Calculations on Co4Mn in #87 with HSE06 yield a calculated bandgap of 0.00 eV.
Calculations on Co2Mo2Ru3 in #156 with optB88-vdW (remark: doubtful: it includes the strain energy of another functional's geometry) yield an E_f of 0.15 eV per atom.
Calculations on the neutral V_{Co} defect in CoSbZn in #216 (24-atom cell) with r²SCAN yield a mean radial displacement of the defect's first coordination shell (positive outward) of -0.012 Å and a maximum change in position of a host atom of 0.044 Å.
Calculations on the Fe2Ni7 (0001) surface in #162 (18.1 Å film) with WC (remark: doubtful: it includes the strain energy of another functional's geometry) yield a surface energy σ of 2.14 J m-2.
Calculations on the HgTe4Zn3 (010) surface in #8 (10.9 Å film) with BEEF-vdW yield a calculated minimum vertical band gap of 1.214 eV.
Calculations on the (11-20) surface of Mg2SeTe in R-3m (8.0 Å film) with SCAN yield an ionization potential of 5.21 eV.
Calculations on the (010) surface of Be2ZnSe3 in Cc (11.3 Å film) with HSEsol yield an EA of 3.02 eV.
Calculations on the neutral Sn_{Se} defect (site 2 of 2) in La4SbSe2Sn in #10 (32-atom cell, from the pure elements) with HSE06 (remark: doubtful: it includes the strain energy of another functional's geometry) yield a formation enthalpy of 2.74 eV.
With WC, we obtain for BRu in #194 an electronic density of states near the Fermi level (within about 0.2 eV) of 0.260 states/eV per atom and a ⟨vF⟩ of 6.581 10⁵ m/s.
Calculations on the (010) surface of AgSbTe2 in C2/m (4.3 Å film) with PBEsol yield an EA of 3.63 eV.
Calculations on stannite-type CdCu2SnTe4 with LDA yield a calculated largest gap near EF of 0.413 eV and a calculated energy of the lowest unoccupied state relative to the highest occupied state of 0.000 eV.
With r²SCAN+D3(BJ), we obtain for a sheet of Zr2TiSe6 in P-31m (1 layer) a cleavage energy Ecl of 0.37 J m-2.
With PBEsol+D3(BJ), we obtain for MgGa5O8 in F-43m an electronic density of states near the Fermi level (within about 0.4 eV) of 0.084 states/eV per atom.
Calculations on the neutral As_{Zn} defect in As2AuLaZn in #156 (45-atom cell, from the pure elements) with PBEsol yield a formation enthalpy of 1.57 eV.
With HSE06, we obtain for Sb substituting for Ge in MgPt7Ge2Bi2 in Fmmm (1 in 4) an electronic density of states near the Fermi level (within about 0.4 eV) of 0.408 states/eV per atom.
Calculations on the (110) surface of Y2ZrAs3 in I4/mmm (5.6 Å film) with PBEsol yield a calculated bandgap of 0.00 eV.
With r²SCAN, we obtain for the AlAu6Y (010) surface in #12 (6.5 Å film) a work function of 4.54 eV.
With HSE06, we obtain for the neutral V_{Fe} defect in Al8CaFe4 in #139 (26-atom cell) an electronic density of states near the Fermi level (within about 0.4 eV) of 0.304 states/eV per atom, a DOS spin polarization near EF of -24.33 %, a M_tot per cell of 16.91 μB and a maximum atom-resolved spin moment of 2.761 μB.
With PBEsol+DMFT, we obtain for LiNbO3-type MgO3Ti a largest paramagnetic-state d-shell local moment at long times of 0.024 μB and a largest unscreened (instantaneous) d-shell local moment of 1.172 μB.
With LDA, we obtain for the Cd_{Zn} defect (site 1 of 5) in Mg3Se4Te4Zn5 in #6 (1 in 10) a calculated largest gap near EF of 0.904 eV and a calculated energy of the lowest unoccupied state relative to the highest occupied state of 0.904 eV.
With r²SCAN, we obtain for the (001) surface of PtCu8 in I4/mmm (3.6 Å film) a work function of 4.84 eV.
With HSE06, we obtain for the CaCu4Zn4 (101) surface in #87 (3.8 Å film) a work function of 3.89 eV.
With HSE06, we obtain for the (110) surface of RuPt in P4/nmm (3.8 Å film) a calculated bandgap of 0.00 eV.
Calculations on the Se_{Mg} defect in C2Mg in #136 (1 in 16) with r²SCAN yield an energy of substitution of 5.29 eV.